monoclinic InGaZnO4 in #10, osmium substitutional on gallium (Os(Ga)), Ga and Zn ordered in rows, charge +2, spin 1/2, about Cs symmetry, nucleus: Zn with 4 O at 1.92 to 2.05 Å, 3.26 Å from the atom with the most spin, mean of 2 alike by DD-PBE0 on HSE06 geometries (remark: the isotropic part lacks core polarization) => isotropic ⁶⁷Zn hyperfine coupling a 6.39 MHz, axial ⁶⁷Zn hyperfine coupling b (A∥ = a + 2b) 0.39 MHz
ZnO, vacant oxygen site paired with a nitrogen substitutional on oxygen (Va(O)–N(O)), charge +2, spin 1/2, about Cs symmetry, nucleus: Zn with 1 N at 1.94 Å and 3 O at 1.98 Å, 1.94 Å from the atom with the most spin by r²SCAN on HSE06 geometries (remark: the isotropic part lacks core polarization) => isotropic ⁶⁷Zn hyperfine coupling a -22.9 MHz, axial ⁶⁷Zn hyperfine coupling b (A∥ = a + 2b) -2.78 MHz